Calculations on a (001) thin film of FeSr2O4 (about 12 Å thick (on the ordered crystal's own axes), with Cd for the outermost Sr) with PBE yield a magnetization M of 0.47 Bohr magnetons per atom. Calculations on a 2D form of HgSbS3 in P-1 (2 layers) with HSE06@PBE yield an E_vac − E_CBM of 4.86 eV. With r²SCAN+D3(BJ), we obtain for TeSe5 in C2 an incompressibility of 19 GPa. In experiments on Si0.5Ge0.5 (alloy, amorphous), the optical gap is 1.43 eV (film, hydrogenated a-Si,Ge:H, about 50 at.% Ge, magnetron sputtered, Tauc plot). With HSE06@PBE, we obtain for wurtzite SiGe in P63mc a calculated bandgap of 0.97 eV.